rVV10 gives Sn2PbGeSe8 (space group P2/m) a mean separation ⟨d⟩ between tin and its 6 closest neighbors of 2.840 Å and a mean separation ⟨d⟩ between lead and its 6 closest neighbors of 2.939 Å.

r2SCAN meta-GGA gives Ti3SnO8 (space group Immm) a mean separation ⟨d⟩ between tin and its 6 closest neighbors of 2.047 Å.

GGA-PBEsol gives ZrSnTaSe4Te2 (space group Cm) a mean separation ⟨d⟩ between tin and its 6 closest neighbors of 2.840 Å and a mean separation ⟨d⟩ between zirconium and its 6 closest neighbors of 2.745 Å.

r2SCAN+D3(BJ) gives Hf2TiSnSe8 (space group C2/m) a mean separation ⟨d⟩ between tin and its 6 closest neighbors of 2.695 Å and a mean separation ⟨d⟩ between titanium and its 6 closest neighbors of 2.587 Å.